HSE06 + Boltzmann transport with a constant relaxation time predicts that intermetallic Pd3Bi (Pmma, #51) (r²SCAN geometry, cell setting with c < b < a) (remark: the same calculation in r2SCAN missed its lab check on Hall coefficients for a constant mean free path; a component's sign depends on the scattering that is assumed) has an ordinary weak-field Hall coefficient at 295 K (negative if electron-like) (field along a) of 1.45 ×10⁻¹⁰ m³/C, an ordinary weak-field Hall coefficient at 295 K (negative if electron-like) (field along b) of -6.55 ×10⁻¹⁰ m³/C, an ordinary weak-field Hall coefficient at 295 K (negative if electron-like) (field along c) of -0.201 ×10⁻¹⁰ m³/C and an ordinary weak-field Hall coefficient at 295 K (negative if electron-like) (averaged over directions) of -1.76 ×10⁻¹⁰ m³/C.
r²SCAN + SOC + Boltzmann transport with a constant mean free path gives Au (DFT-r2SCAN optimised crystal structure) (remark: the same calculation in r2SCAN missed its lab check) an ordinary weak-field Hall coefficient at 295 K (negative if electron-like) of -0.660 ×10⁻¹⁰ m³/C.
r²SCAN + Boltzmann transport with a constant relaxation time predicts that B20 AuBe (DFT-r2SCAN optimised crystal structure) (remark: this method missed its lab check on Hall coefficients for a constant mean free path; the mean Hall coefficient's sign depends on the scattering that is assumed) has an ordinary weak-field Hall coefficient at 295 K (negative if electron-like) of -0.071 ×10⁻¹⁰ m³/C.
r²SCAN + SOC + Boltzmann transport with a constant mean free path predicts that CsCl-type SrCd (DFT-r2SCAN optimised crystal structure) (remark: the same calculation in r2SCAN missed its lab check) has an ordinary weak-field Hall coefficient at 295 K (negative if electron-like) of 0.656 ×10⁻¹⁰ m³/C.
r²SCAN + SOC + Boltzmann transport with a constant relaxation time gives intermetallic Ta2Be17 (R-3m, #166) (DFT-r2SCAN optimised crystal structure) (remark: the same calculation in r2SCAN missed its lab check on Hall coefficients for a constant mean free path) an ordinary weak-field Hall coefficient at 295 K (negative if electron-like) (field along a) of 4.65 ×10⁻¹⁰ m³/C, an ordinary weak-field Hall coefficient at 295 K (negative if electron-like) (field along c) of 0.770 ×10⁻¹⁰ m³/C and an ordinary weak-field Hall coefficient at 295 K (negative if electron-like) (averaged over directions) of 3.35 ×10⁻¹⁰ m³/C.
HSE06 + Boltzmann transport with a constant mean free path gives the calcium iridium silicide Ca3Ir4Si4 (I-43m, #217) (DFT-r2SCAN optimised crystal structure) (remark: the same calculation in r2SCAN missed its lab check) an ordinary weak-field Hall coefficient at 295 K (negative if electron-like) of 0.207 ×10⁻¹⁰ m³/C.
r²SCAN + SOC + Boltzmann transport with a constant mean free path predicts that the tantalum boride Ta2B (I4/mcm, #140) (DFT-r2SCAN optimised crystal structure) (remark: the same calculation in r2SCAN missed its lab check; the lattice has imaginary phonons at 295 K in one or more functionals; so anisotropic that a polycrystal's value can lie far from the mean) has an ordinary weak-field Hall coefficient at 295 K (negative if electron-like) (field along a) of -2.10 ×10⁻¹⁰ m³/C, an ordinary weak-field Hall coefficient at 295 K (negative if electron-like) (field along c) of 0.965 ×10⁻¹⁰ m³/C and an ordinary weak-field Hall coefficient at 295 K (negative if electron-like) (averaged over directions) of -1.08 ×10⁻¹⁰ m³/C.
LAK + Boltzmann transport with a constant relaxation time gives NaAlGe (P4/nmm) (r2SCAN structure) (remark: the same calculation in r2SCAN missed its lab check on Hall coefficients for a constant mean free path; so anisotropic that a polycrystal's value can lie far from the mean) an ordinary weak-field Hall coefficient at 295 K (negative if electron-like) (field along a) of 120 ×10⁻¹⁰ m³/C, an ordinary weak-field Hall coefficient at 295 K (negative if electron-like) (field along c) of -42.9 ×10⁻¹⁰ m³/C and an ordinary weak-field Hall coefficient at 295 K (negative if electron-like) (averaged over directions) of 65.8 ×10⁻¹⁰ m³/C.